First-principles data

Au2Ba3 (R-3c) by r2SCAN meta-GGA -> plasma frequency 1.99 eV, rms Fermi velocity 3.28 ×10⁵ m/s, resistivity times mean free path 42.9 ×10⁻¹⁶ Ω m², lowest plasma frequency 1.84 eV, highest plasma frequency 2.27 eV, resistivity times mean free path along best axis 34.8 ×10⁻¹⁶ Ω m²
MoNbTa14 (Cmmm) by r2SCAN meta-GGA -> plasma frequency 6.51 eV, rms Fermi velocity 5.12 ×10⁵ m/s, resistivity times mean free path 6.33 ×10⁻¹⁶ Ω m², lowest plasma frequency 5.36 eV, highest plasma frequency 7.90 eV, resistivity times mean free path along best axis 4.36 ×10⁻¹⁶ Ω m²
Ir5RhNb2 (Pbam) by r2SCAN meta-GGA -> plasma frequency 4.84 eV, rms Fermi velocity 6.42 ×10⁵ m/s, resistivity times mean free path 14.6 ×10⁻¹⁶ Ω m², lowest plasma frequency 4.33 eV, highest plasma frequency 5.18 eV, resistivity times mean free path along best axis 13.0 ×10⁻¹⁶ Ω m²
FeLaB (P4/nmm) by r²SCAN+rVV10 -> plasma frequency 2.10 eV, rms Fermi velocity 3.10 ×10⁵ m/s, resistivity times mean free path 39.4 ×10⁻¹⁶ Ω m², lowest plasma frequency 0.57 eV, highest plasma frequency 2.55 eV, resistivity times mean free path along best axis 27.4 ×10⁻¹⁶ Ω m²